With DFT (r2SCAN), we obtain for GaY3 (space group Immm) a states at the Fermi level of 0.83 per eV per atom. With hybrid DFT (HSE06), we obtain for TiNa6Cl8 (space group R-3m) a calculated least direct gap of 3.00 eV.